DFT results

* amorphous SiO2 with 4.1 OH/nm², bis(ethylcyclopentadienyl)ruthenium adsorbed on a full inhibitor layer of acetylacetone (enol) (bound by Hacac → C5H7O2* + H*; 0.7 per nm²), 1.45 nm² of surface per supercell: optB88-vdW//r2SCAN+rVV10 (remark: not checked against measurements; one patch of a glass that a learned potential made; the slab has a lower form) molecular adsorption energy (negative if bound) -1.35 eV
* amorphous HfO2 with 6.7 OH/nm², tetrakis(dimethylamido)hafnium adsorbed on a full inhibitor layer of benzenethiol (bound by PhSH + OH* → C6H5S* + H2O; 4.2 per nm²), less one molecule per cell,, 1.19 nm² of surface per supercell: ωB97M-V//r2SCAN+rVV10 (remark: not checked against measurements; one patch of a glass that a learned potential made) molecular adsorption energy (negative if bound) -1.07 eV
* hydroxylated monoclinic ZrO2(-111) with 4.5 bridging OH nm⁻², H2 adsorbed on a full inhibitor layer of 3-hexyne (bound by hexyne + H* → C6H11*; 3.0 per nm²), 1.33 nm² of surface per supercell: HSE06-D3(BJ)//r2SCAN+rVV10 (remark: r2SCAN+rVV10 missed its lab check on layers' densities and losses) molecular adsorption energy (negative if bound) -0.08 eV
* amorphous RuO2 film on Ru(0001) bearing 3.8 OH/nm² (model of the native oxide on Ru), HfCl4 adsorbed on a full inhibitor layer of acetic acid (bound by AcOH + OH* → C2H3O2* + H2O; 3.8 per nm²), less one molecule per cell,, 1.57 nm² of surface per supercell: rev-vdW-DF2//r2SCAN+rVV10 (remark: not checked against measurements; a better pose may have been missed; its electronic state is in doubt; one patch of a glass that a learned potential made; the reference layer relaxed to a lower form) molecular adsorption energy (negative if bound) -1.44 eV
* amorphous Si3N4 with 4.3 NH2 and 4.3 NH per nm², pyridine adsorbed, 1.16 nm² cell: rev-vdW-DF2//r2SCAN+rVV10 (remark: not checked against measurements; one patch of a glass that a learned potential made; the slab has a lower form) molecular adsorption energy (negative if bound) -0.63 eV
* amorphous Al2O3 with 7.2 OH per nm², Mo(CO)6 adsorbed on a full inhibitor layer of butylamine (bound by BuNH2 + OH* → C4H10N* + H2O; 3.6 per nm²), less one molecule per cell,, 1.11 nm² cell: ωB97M-V//r2SCAN+rVV10 (remark: not checked against measurements; one patch of a glass that a learned potential made; the slab has a lower form) molecular adsorption energy (negative if bound) -0.74 eV
* clean TiN (100) facet, 1,3-dimethylimidazol-2-ylidene adsorbed, 1.16 nm² of surface per supercell: optB88-vdW//r2SCAN+rVV10 (remark: not checked against measurements) molecular adsorption energy (negative if bound) -1.52 eV
* clean Cu(111) surface, tricarbonyl(2,3-dimethylbutadiene)ruthenium adsorbed on a full inhibitor layer of butylphosphonic acid (bound by BuPO3H2 → PC4H10O3* + ½ H2; 5.4 per nm²), less one molecule per cell,, 1.48 nm² of surface per supercell: rev-vdW-DF2//r2SCAN+rVV10 (remark: not checked against measurements; the reference layer relaxed to a lower form) molecular adsorption energy (negative if bound) -0.37 eV
* clean Ru(0001) surface, HfCl4 adsorbed on a full inhibitor layer of 1,2,4-triazole (bound by triazole → C2H3N3*; 3.8 per nm²), less one molecule per cell,, 1.57 nm² of surface per supercell: rev-vdW-DF2//r2SCAN+rVV10 (remark: not checked against measurements) molecular adsorption energy (negative if bound) -2.28 eV
* clean Mo(110) surface, tetraisopropoxohafnium adsorbed, 1.54 nm² of surface per supercell: r2SCAN+rVV10 molecular adsorption energy (negative if bound) -3.72 eV
* Cu2O(100) with 5.6 bridging OH per nm² (a model of copper's native oxide), tetrakis(dimethylamido)hafnium adsorbed on a full inhibitor layer of bis(dimethylamino)dimethylsilane (bound by SiMe2(NMe2)2 + H* → SiC4H12N* + C2H7N; 1.4 per nm²), less one molecule per cell,, 1.43 nm² cell: r2SCAN+rVV10 (remark: not checked against measurements) molecular adsorption energy (negative if bound) -1.55 eV
* bare W(110), tetrakis(dimethylamido)zirconium adsorbed on a full inhibitor layer of butanethiol (bound by BuSH → C4H9* + S* + ½ H2; 2.7 per nm²), less one molecule per cell,, 1.48 nm² cell: r2SCAN+rVV10 (remark: not checked against measurements; its electronic state is in doubt) molecular adsorption energy (negative if bound) -1.11 eV